MnIrPtGa (I-4m2) by DFT-PBEsol -> N(E) within ~0.4 eV of EF 0.331 states/eV per atom, highest spin magnetic moment among all atomic sites 3.472 μ_B
titanium disilicide (C2/c) by vdW-DF-cx -> N(E) within ~0.4 eV of EF 0.288 states/eV per atom
Sr2Pd4As3 (I-4m2), (100) surface plane, 8.5 Å film by SCAN+rVV10 (remark: doubtful: it includes the strain energy of another functional's geometry) -> surface energy 1.23 J m-2
NbS2H, Te_S in a sheet, 1 in 18 by DFT (r2SCAN) -> energy of substitution 0.89 eV
SiC (R3m) by rVV10 -> lattice parameter a 3.103 Å, c-axis lattice parameter 10.37 Å, density 2.311 g/cc, average nearest-neighbor distance ⟨dNN⟩ 1.792 Å, average interlayer spacing 3.456 Å; vs measured: SiC (α, P63mc): density = 3.2 g/cm³ (ceramic, sintered)
LaPdAs (P63/mmc), Sb_As, 1 in 8 by BEEF-vdW (remark: doubtful: the average over energy may be far from the value at the Fermi level itself, and can even change the other way) -> N(E) within ~0.4 eV of EF 0.500 states/eV per atom
ordered Ba0.5Sr0.5Zn (R3m), V_Zn^{×} (site 2 of 2), 28-atom cell, from the pure elements by PET-OMat-S (machine-learned potential) -> defect formation energy 0.72 eV
Na6S2O9 (I4/mmm), N_O (6-fold site), 1 in 18 by mTASK -> calculated energy of the lowest unoccupied state relative to the highest occupied state 2.694 eV